| compound | symmetry | case | theory | remark | result |
|---|---|---|---|---|---|
| cubic In2O3 | - | titanium-on-indium substitution paired with an oxygen vacancy (Ti_In–V_O), In site surrounded by 6 O atoms averaging 2.19 Å away, m_tot(q = +2) = 1 μB, m_tot(q = +1) = 0 μB, q = +1 not in its ground-state configuration | HSE06 hybrid DFT | a lower state was found; one charge is never the lowest (negative U); the pair isn't bound at some charges; from an extrapolated curve; such values missed their lab check | lattice relaxation energy in charge state +1, starting from the relaxed structure of charge state +2 0.56 eV; Huang–Rhys factor for lattice relaxation after the charge-state change +2 → +1, evaluated in charge state +1 30 |
| 4H-SiC | - | boron-on-carbon substitution paired with a magnesium-on-silicon substitution (B_C–Mg_Si), C_h plus Si_h, net spin 0 μB at charge +3, 1 μB at charge +2, metastable at charge +2 | HISS | it has rearranged away from the named sites; the same atoms are lower as another defect; one charge is never the lowest (negative U); such values missed their lab check | lattice relaxation energy in charge state +3, starting from the relaxed structure of charge state +2 0.57 eV; Huang–Rhys factor for lattice relaxation after the charge-state change +2 → +3, evaluated in charge state +3 11; effective phonon frequency ħΩ for charge state +3 in the +3/+2 configuration coordinate diagram 47 meV; lattice relaxation energy in charge state +2, starting from the relaxed structure of charge state +3 0.54 eV; Huang–Rhys factor for lattice relaxation after the charge-state change +3 → +2, evaluated in charge state +2 10; effective phonon frequency ħΩ for charge state +2 in the +3/+2 configuration coordinate diagram 47 meV |
| rutile SnO2 | P42/mnm | Au on Sn's site, net spin 1 μB at charge 0 and 2 μB at charge -1 | r2SCAN meta-GGA | the spin is unsure; one charge would lose its carrier to a band; from an extrapolated curve; such values missed their lab check | lattice relaxation energy in charge state -1, starting from the relaxed structure of charge state 0 0.91 eV; Huang–Rhys factor for lattice relaxation after the charge-state change 0 → -1, evaluated in charge state -1 18 |
| monoclinic HfO2 | - | lutetium-on-hafnium substitution paired with a lutetium-on-hafnium substitution (Lu_Hf–Lu_Hf), spin magnetic moments of 1 and 0 μB in charge states -1 and -2, respectively, metastable in charge state -1 | HSE06 hybrid DFT | one charge is never the lowest (negative U); the pair isn't bound at some charges; from an extrapolated curve; such values missed their lab check | lattice relaxation energy in charge state -1, starting from the relaxed structure of charge state -2 0.96 eV; Huang–Rhys factor for lattice relaxation after the charge-state change -2 → -1, evaluated in charge state -1 32 |
| HfZrO4 | Pc | hafnium vacancy (V_Hf), net spin moment: 1 μB for charge -3, 0 μB for charge -4 | HSE06 hybrid DFT | one charge is never the lowest (negative U); such values missed their lab check | lattice relaxation energy in charge state -3, starting from the relaxed structure of charge state -4 1.34 eV; Huang–Rhys factor for lattice relaxation after the charge-state change -4 → -3, evaluated in charge state -3 37; effective phonon frequency ħΩ for charge state -3 in the -3/-4 configuration coordinate diagram 31 meV; lattice relaxation energy in charge state -4, starting from the relaxed structure of charge state -3 1.73 eV; Huang–Rhys factor for lattice relaxation after the charge-state change -3 → -4, evaluated in charge state -4 48; effective phonon frequency ħΩ for charge state -4 in the -3/-4 configuration coordinate diagram 33 meV |
| cubic BAs | F-43m | I on As's site | r2SCAN with HSE06 band edges | unreliable, as a larger cell changes the relaxation energy greatly | lattice relaxation energy for electron capture by the +2 charge state 0.26 eV; average phonon energy for electron capture in charge state +2 59 meV |
| C | Fd-3m | interstitial B, net spin 1 μB at charge 0 and 0 μB at charge -1 | DD-r2SCAN | the same atoms are lower as another defect; may be a broken-symmetry spin state; it has rearranged away from the named sites; such values missed their lab check | lattice relaxation energy in charge state 0, starting from the relaxed structure of charge state -1 0.37 eV; Huang–Rhys factor for lattice relaxation after the charge-state change -1 → 0, evaluated in charge state 0 7.2; effective phonon frequency ħΩ for charge state 0 in the 0/-1 configuration coordinate diagram 52 meV; lattice relaxation energy in charge state -1, starting from the relaxed structure of charge state 0 0.47 eV; Huang–Rhys factor for lattice relaxation after the charge-state change 0 → -1, evaluated in charge state -1 7.0; effective phonon frequency ħΩ for charge state -1 in the 0/-1 configuration coordinate diagram 68 meV |
| wurtzite ZnO | P63mc | C on O's site, net spin 0 μB at charge +4 and 1 μB at charge +3 | HISS | the same atoms are lower as another defect; one charge is never the lowest (negative U); an unsure charge correction; from an extrapolated curve; such values missed their lab check | lattice relaxation energy in charge state +3, starting from the relaxed structure of charge state +4 1.16 eV; Huang–Rhys factor for lattice relaxation after the charge-state change +4 → +3, evaluated in charge state +3 59 |
| quartz (SiO2) | P3221 | boron interstitial (B_i), spin magnetic moments of 1 and 0 μB in charge states +2 and +1, respectively, metastable in charge state +1 | r2SCAN meta-GGA | one charge is never the lowest (negative U); such values missed their lab check | lattice relaxation energy in charge state +2, starting from the relaxed structure of charge state +1 3.02 eV; lattice relaxation energy in charge state +1, starting from the relaxed structure of charge state +2 2.35 eV |
| diamond cubic Si | Fd-3m | Zn on Si's site next to interstitial C, net spin 1 μB at charge +1 and 0 μB at charge 0 | r2SCAN meta-GGA | it has rearranged away from the named sites; the same atoms are lower as another defect; such values missed their lab check | lattice relaxation energy in charge state +1, starting from the relaxed structure of charge state 0 0.22 eV; Huang–Rhys factor for lattice relaxation after the charge-state change 0 → +1, evaluated in charge state +1 20; effective phonon frequency ħΩ for charge state +1 in the +1/0 configuration coordinate diagram 11 meV; lattice relaxation energy in charge state 0, starting from the relaxed structure of charge state +1 0.25 eV; Huang–Rhys factor for lattice relaxation after the charge-state change +1 → 0, evaluated in charge state 0 22; effective phonon frequency ħΩ for charge state 0 in the +1/0 configuration coordinate diagram 11 meV |
| α-Al2O3 | R-3c | Zn on Al's site next to interstitial H, net spin 2 μB at charge +2 and 1 μB at charge +1 | HSE06 hybrid DFT | it has rearranged away from the named sites; such values missed their lab check | lattice relaxation energy in charge state +1, starting from the relaxed structure of charge state +2 1.30 eV |
| cubic Y2O3 | Ia-3 | zirconium-on-yttrium substitution (Zr_Y), Y site surrounded by 6 O atoms averaging 2.28 Å away, m_tot(q = 0) = 1 μB, m_tot(q = -1) = 0 μB, q = -1 not in its ground-state configuration | DD-r2SCAN | a lower electronic state was found; such values missed their lab check | lattice relaxation energy in charge state 0, starting from the relaxed structure of charge state -1 1.13 eV; Huang–Rhys factor for lattice relaxation after the charge-state change -1 → 0, evaluated in charge state 0 38; effective phonon frequency ħΩ for charge state 0 in the 0/-1 configuration coordinate diagram 25 meV; lattice relaxation energy in charge state -1, starting from the relaxed structure of charge state 0 1.07 eV; Huang–Rhys factor for lattice relaxation after the charge-state change 0 → -1, evaluated in charge state -1 30; effective phonon frequency ħΩ for charge state -1 in the 0/-1 configuration coordinate diagram 30 meV |
| beta-Si3N4 | - | phosphorus-on-silicon substitution paired with a nitrogen vacancy (P_Si–V_N), 3-fold Si-coordinated N site, mean distance 1.74 Å, total magnetic moment 0 μB for q = 0 and 1 μB for q = -1 | DD-r2SCAN | one charge is never the lowest (negative U); such values missed their lab check | lattice relaxation energy in charge state 0, starting from the relaxed structure of charge state -1 1.16 eV; Huang–Rhys factor for lattice relaxation after the charge-state change -1 → 0, evaluated in charge state 0 20; effective phonon frequency ħΩ for charge state 0 in the 0/-1 configuration coordinate diagram 51 meV; lattice relaxation energy in charge state -1, starting from the relaxed structure of charge state 0 1.06 eV; Huang–Rhys factor for lattice relaxation after the charge-state change 0 → -1, evaluated in charge state -1 19; effective phonon frequency ħΩ for charge state -1 in the 0/-1 configuration coordinate diagram 50 meV |
| zinc-blende ZnSe | F-43m | Se on Zn's site, net spin 1 μB at charge +1 and 0 μB at charge 0 | r2SCAN meta-GGA | such values missed their lab check | lattice relaxation energy in charge state +1, starting from the relaxed structure of charge state 0 0.30 eV; Huang–Rhys factor for lattice relaxation after the charge-state change 0 → +1, evaluated in charge state +1 20; effective phonon frequency ħΩ for charge state +1 in the +1/0 configuration coordinate diagram 13 meV; lattice relaxation energy in charge state 0, starting from the relaxed structure of charge state +1 0.49 eV; Huang–Rhys factor for lattice relaxation after the charge-state change +1 → 0, evaluated in charge state 0 31; effective phonon frequency ħΩ for charge state 0 in the +1/0 configuration coordinate diagram 15 meV |
| MgO | Fm-3m | Ag on Mg's site, net spin 1 μB at charge +2 and 2 μB at charge +1 | HSE06 hybrid DFT | such values missed their lab check | lattice relaxation energy in charge state +2, starting from the relaxed structure of charge state +1 1.08 eV; Huang–Rhys factor for lattice relaxation after the charge-state change +1 → +2, evaluated in charge state +2 15; effective phonon frequency ħΩ for charge state +2 in the +2/+1 configuration coordinate diagram 62 meV; lattice relaxation energy in charge state +1, starting from the relaxed structure of charge state +2 1.30 eV; Huang–Rhys factor for lattice relaxation after the charge-state change +2 → +1, evaluated in charge state +1 18; effective phonon frequency ħΩ for charge state +1 in the +2/+1 configuration coordinate diagram 64 meV |
| anatase TiO2 | - | chromium-on-titanium substitution (Cr_Ti), net spin moment: 1 μB for charge +1, 2 μB for charge 0 | HISS | such values missed their lab check | lattice relaxation energy in charge state +1, starting from the relaxed structure of charge state 0 1.17 eV; Huang–Rhys factor for lattice relaxation after the charge-state change 0 → +1, evaluated in charge state +1 25; effective phonon frequency ħΩ for charge state +1 in the +1/0 configuration coordinate diagram 41 meV; lattice relaxation energy in charge state 0, starting from the relaxed structure of charge state +1 1.49 eV; Huang–Rhys factor for lattice relaxation after the charge-state change +1 → 0, evaluated in charge state 0 32; effective phonon frequency ħΩ for charge state 0 in the +1/0 configuration coordinate diagram 42 meV |
| zinc-blende GaSb | F-43m | Ti on Ga's site, net spin 1 μB at charge 0 and 2 μB at charge -1 | HISS | such values missed their lab check | lattice relaxation energy in charge state 0, starting from the relaxed structure of charge state -1 0.07 eV; Huang–Rhys factor for lattice relaxation after the charge-state change -1 → 0, evaluated in charge state 0 4.6; effective phonon frequency ħΩ for charge state 0 in the 0/-1 configuration coordinate diagram 14 meV; lattice relaxation energy in charge state -1, starting from the relaxed structure of charge state 0 0.07 eV; Huang–Rhys factor for lattice relaxation after the charge-state change 0 → -1, evaluated in charge state -1 4.6; effective phonon frequency ħΩ for charge state -1 in the 0/-1 configuration coordinate diagram 14 meV |
| cubic BN | - | carbon-on-nitrogen substitution (C_N), net spin moment: 0 μB for charge +1, 1 μB for charge 0 | DD-r2SCAN | such values missed their lab check | lattice relaxation energy in charge state +1, starting from the relaxed structure of charge state 0 0.65 eV; Huang–Rhys factor for lattice relaxation after the charge-state change 0 → +1, evaluated in charge state +1 7.4; effective phonon frequency ħΩ for charge state +1 in the +1/0 configuration coordinate diagram 78 meV; lattice relaxation energy in charge state 0, starting from the relaxed structure of charge state +1 1.06 eV; Huang–Rhys factor for lattice relaxation after the charge-state change +1 → 0, evaluated in charge state 0 10; effective phonon frequency ħΩ for charge state 0 in the +1/0 configuration coordinate diagram 98 meV |
| beta-Ga2O3 | - | sulfur-on-oxygen substitution (S_O), 3-fold Ga-coordinated O site, mean distance 1.91 Å, total magnetic moment 1 μB for q = +1 and 0 μB for q = 0 | HISS | one charge is never the lowest (negative U); such values missed their lab check | lattice relaxation energy in charge state +1, starting from the relaxed structure of charge state 0 1.06 eV; Huang–Rhys factor for lattice relaxation after the charge-state change 0 → +1, evaluated in charge state +1 31; effective phonon frequency ħΩ for charge state +1 in the +1/0 configuration coordinate diagram 28 meV; lattice relaxation energy in charge state 0, starting from the relaxed structure of charge state +1 1.15 eV; Huang–Rhys factor for lattice relaxation after the charge-state change +1 → 0, evaluated in charge state 0 32; effective phonon frequency ħΩ for charge state 0 in the +1/0 configuration coordinate diagram 30 meV |
| monoclinic ZrO2 | P21/c | zinc-on-zirconium substitution (Zn_Zr), net spin moment: 1 μB for charge -1, 0 μB for charge -2 | r2SCAN meta-GGA | one charge is never the lowest (negative U); from an extrapolated curve; such values missed their lab check | lattice relaxation energy in charge state -1, starting from the relaxed structure of charge state -2 0.69 eV; Huang–Rhys factor for lattice relaxation after the charge-state change -2 → -1, evaluated in charge state -1 18 |
| zinc-blende GaAs | F-43m | Be on Ga's site next to a vacancy of As, net spin 0 μB at charge 0 and 1 μB at charge -1, in a metastable form at charge 0 | HSE06 hybrid DFT | one charge is never the lowest (negative U); such values missed their lab check | lattice relaxation energy in charge state 0, starting from the relaxed structure of charge state -1 0.38 eV; lattice relaxation energy in charge state -1, starting from the relaxed structure of charge state 0 0.49 eV |
| GaN | - | calcium-on-gallium substitution paired with a silicon-on-gallium substitution (Ca_Ga–Si_Ga), net spin moment: 1 μB for charge +1, 0 μB for charge 0 | DD-r2SCAN | from an extrapolated curve; such values missed their lab check | lattice relaxation energy in charge state +1, starting from the relaxed structure of charge state 0 0.58 eV; Huang–Rhys factor for lattice relaxation after the charge-state change 0 → +1, evaluated in charge state +1 15 |
| AlN | - | antimony-on-nitrogen substitution (Sb_N), spin magnetic moments of 0 and 1 μB in charge states +4 and +3, respectively, metastable in charge state +3 | HSE06 hybrid DFT | one charge is never the lowest (negative U); the spin is unsure; a lower electronic state was found; an unsure charge correction; such values missed their lab check | lattice relaxation energy in charge state +4, starting from the relaxed structure of charge state +3 0.89 eV; Huang–Rhys factor for lattice relaxation after the charge-state change +3 → +4, evaluated in charge state +4 37; effective phonon frequency ħΩ for charge state +4 in the +4/+3 configuration coordinate diagram 20 meV; lattice relaxation energy in charge state +3, starting from the relaxed structure of charge state +4 1.55 eV; Huang–Rhys factor for lattice relaxation after the charge-state change +4 → +3, evaluated in charge state +3 71; effective phonon frequency ħΩ for charge state +3 in the +4/+3 configuration coordinate diagram 20 meV |
| zinc-blende SiGe | - | silver-on-silicon substitution (Ag_Si), ordered alloy, total magnetic moment 2 μB for q = -1 and 1 μB for q = -2 | HISS | the spin is unsure; such values missed their lab check | lattice relaxation energy in charge state -1, starting from the relaxed structure of charge state -2 0.12 eV; Huang–Rhys factor for lattice relaxation after the charge-state change -2 → -1, evaluated in charge state -1 8.0; effective phonon frequency ħΩ for charge state -1 in the -1/-2 configuration coordinate diagram 16 meV; lattice relaxation energy in charge state -2, starting from the relaxed structure of charge state -1 0.13 eV; Huang–Rhys factor for lattice relaxation after the charge-state change -1 → -2, evaluated in charge state -2 7.9; effective phonon frequency ħΩ for charge state -2 in the -1/-2 configuration coordinate diagram 16 meV |
| monoclinic InGaZnO4 | P2/m | oxygen self-interstitial paired with the oxygen self-interstitial (O_i–O_i), ordered-cation model, N↑ − N↓ equivalent to 0 μB at q = +2 and 1 μB at q = +1, q = +2 not in its lowest-energy configuration but a metastable one | HISS | a lower electronic state was found; one charge is never the lowest (negative U); the pair isn't bound at some charges; from an extrapolated curve; such values missed their lab check | lattice relaxation energy in charge state +1, starting from the relaxed structure of charge state +2 4.76 eV |